We ran r²SCAN on Np3Ni2B2N3 (I4/mmm, no. 139) and found that its ρ is 11.97 g/cm3, its energy relative to competing phases is -7 meV per atom, its atomization energy per atom is 6.05 eV atom⁻¹ and its density of states at the Fermi energy is 0.45 per eV per atom.